First-principles data

dissociative attachment of a free electron to an isolated CrS molecule producing Cr and S⁻ was studied in B2GP-PLYP-D3(BJ)//ωB97X-D3(BJ) (remark: not checked against measurements), where its 0 K thermochemical limit for the reaction equals 0.96 eV.
the electron-attachment-induced dissociation of vapor-phase CH3CF=CH2 into CH2CFCH2⁻ and neutral H (parent molecule: 2-fluoropropene) was studied in PBE0-D3(BJ)//ωB97X-D3(BJ) (remark: not checked against measurements), where its 0 K thermochemical limit for the reaction equals 2.84 eV.
the gas-phase dissociative ionization e⁻ + IrCp(C4H6) → IrCp⁺ + 1,3-C4H6 + 2 e⁻ (ligand: butadiene) was studied in PBE0-D3(BJ)//ωB97X-D3(BJ) (remark: not checked against measurements), where its 0 K thermochemical limit for the reaction equals 11.24 eV.
the capture of a free electron by vapor-phase Ni(CO)3(PH3) with dissociation to Ni(CO)2(PH3)⁻ + CO was studied in PBE0-D3(BJ)//ωB97X-D3(BJ) (remark: not checked against measurements; the double hybrid and the other functionals disagree), where its 0 K thermochemical limit for the reaction equals 0.58 eV.